{"compound": "In4PbBi3", "space_group": "I4/mcm", "system": "r2SCAN structure", "method": "r²SCAN", "remark": "without dispersion, so weakly bound layers or chains may lie too far apart", "mean Fermi velocity [×10⁵ m/s]": 6.94}
{"compound": "OsGe2", "space_group": "C2/m", "system": "r2SCAN structure, axes b < c < a", "method": "r²SCAN", "remark": "its Fermi surface is small, so slight doping could change this greatly; it has a gap, or nearly one, in some functional, so may be no metal", "mean Fermi velocity [×10⁵ m/s]": 2.25}
{"compound": "Zr3Al3C5", "space_group": "P6_3/mmc", "system": "r2SCAN structure", "method": "LAK", "mean Fermi velocity [×10⁵ m/s]": 8.28}
{"compound": "SrPt2As2", "space_group": "P2_1/c", "system": "r2SCAN structure, axes b < c < a", "method": "GGA-PBEsol", "mean Fermi velocity [×10⁵ m/s]": 3.78}
{"compound": "D88 Zr5Si3", "system": "r2SCAN structure", "method": "HSE", "mean Fermi velocity [×10⁵ m/s]": 5.03}
{"compound": "LuNi4Sn", "space_group": "F-43m", "system": "r2SCAN structure", "method": "LAK", "mean Fermi velocity [×10⁵ m/s]": 2.96}
{"compound": "D023-ZrGa3", "space_group": "I4/mmm", "system": "r2SCAN structure", "method": "r²SCAN", "mean Fermi velocity [×10⁵ m/s]": 9.17}
{"compound": "Bi2PdO4", "space_group": "I4cm", "system": "r2SCAN structure", "method": "GGA-PBEsol", "remark": "it has a gap, or nearly one, in some functional, so may be no metal", "mean Fermi velocity [×10⁵ m/s]": 3.64}
{"compound": "L10 PdCd", "system": "r2SCAN structure", "method": "r²SCAN with spin–orbit coupling", "mean Fermi velocity [×10⁵ m/s]": 12.3}
{"compound": "Mo3Ir", "space_group": "Pm-3n", "system": "r2SCAN structure", "method": "r²SCAN with spin–orbit coupling", "remark": "the lattice has imaginary phonons at 295 K in one or more functionals", "mean Fermi velocity [×10⁵ m/s]": 3.27}
{"compound": "LaCuGe2", "space_group": "Cmcm", "system": "r2SCAN structure, axes c < a < b", "method": "GGA-PBEsol", "mean Fermi velocity [×10⁵ m/s]": 6.28}
{"compound": "La2Ni2In", "space_group": "Pbam", "system": "r2SCAN structure, axes c < a < b", "method": "r²SCAN", "mean Fermi velocity [×10⁵ m/s]": 3.58}
{"compound": "Li3Ga2", "space_group": "R-3m", "system": "r2SCAN structure", "method": "r²SCAN", "mean Fermi velocity [×10⁵ m/s]": 10.3}
{"compound": "WBe12", "space_group": "I4/mmm", "system": "r2SCAN structure", "method": "GGA-PBEsol", "mean Fermi velocity [×10⁵ m/s]": 7.59}
{"compound": "Y2Cu2In", "space_group": "P4/mbm", "system": "r2SCAN structure", "method": "HSE", "mean Fermi velocity [×10⁵ m/s]": 4.78}
{"compound": "LuCoC2", "space_group": "Amm2", "system": "r2SCAN structure, axes a < b < c", "method": "r²SCAN with spin–orbit coupling", "mean Fermi velocity [×10⁵ m/s]": 2.96}
{"compound": "CaRh2Si2", "space_group": "I4/mmm", "system": "r2SCAN structure", "method": "r²SCAN", "mean Fermi velocity [×10⁵ m/s]": 7.13}
{"compound": "ScRe2O6", "space_group": "P2_1/c", "system": "r2SCAN structure, axes b < c < a", "method": "HSE", "mean Fermi velocity [×10⁵ m/s]": 3.24}
{"compound": "CuSe2", "space_group": "Pnnm", "system": "r2SCAN structure, axes c < a < b", "method": "GGA-PBEsol", "mean Fermi velocity [×10⁵ m/s]": 6.08}
{"compound": "Ti2TlC MAX phase", "system": "r2SCAN structure", "method": "HSE", "mean Fermi velocity [×10⁵ m/s]": 6.78}
{"compound": "CsCl-type LuHg", "space_group": "Pm-3m", "system": "r2SCAN structure", "method": "GGA-PBEsol", "mean Fermi velocity [×10⁵ m/s]": 6.44}
{"compound": "CaPdAl", "space_group": "Pbcm", "system": "r2SCAN structure, axes c < a < b", "method": "r²SCAN with spin–orbit coupling", "mean Fermi velocity [×10⁵ m/s]": 6.04}
{"compound": "LiNi2Sn", "space_group": "Fm-3m", "system": "r2SCAN structure", "method": "r²SCAN with spin–orbit coupling", "remark": "the lattice has imaginary phonons at 295 K in one or more functionals", "mean Fermi velocity [×10⁵ m/s]": 6.20}
{"compound": "Li2Ca2Ta3O10", "space_group": "I4/mmm", "system": "r2SCAN structure", "method": "LAK", "mean Fermi velocity [×10⁵ m/s]": 5.74}
{"compound": "Zr3As2", "space_group": "Pnma", "system": "r2SCAN structure, axes b < c < a", "method": "r²SCAN with spin–orbit coupling", "mean Fermi velocity [×10⁵ m/s]": 2.77}
{"compound": "BaNi2Al9", "space_group": "P6/mmm", "system": "r2SCAN structure", "method": "r²SCAN with spin–orbit coupling", "mean Fermi velocity [×10⁵ m/s]": 6.32}
{"compound": "Li2CuSn", "space_group": "F-43m", "system": "r2SCAN structure", "method": "r²SCAN", "mean Fermi velocity [×10⁵ m/s]": 10.6}
{"compound": "LiLaSn2", "space_group": "Cmcm", "system": "r2SCAN structure, axes c < a < b", "method": "GGA-PBEsol", "mean Fermi velocity [×10⁵ m/s]": 6.21}
{"compound": "PuNi3-type YIr3", "system": "r2SCAN structure", "method": "r²SCAN", "mean Fermi velocity [×10⁵ m/s]": 2.90}
{"compound": "Lu3Ru2Ge3", "space_group": "Cmcm", "system": "r2SCAN structure, axes a < b < c", "method": "GGA-PBEsol", "mean Fermi velocity [×10⁵ m/s]": 3.38}
{"compound": "OsSi2", "space_group": "C2/m", "system": "r2SCAN structure, axes b < c < a", "method": "r²SCAN with spin–orbit coupling", "remark": "it has a gap, or nearly one, in some functional, so may be no metal", "mean Fermi velocity [×10⁵ m/s]": 2.33}
{"compound": "LiMgPdSb", "space_group": "F-43m", "system": "r2SCAN structure", "method": "r²SCAN with spin–orbit coupling", "remark": "the lattice has imaginary phonons at 295 K in one or more functionals", "mean Fermi velocity [×10⁵ m/s]": 5.54}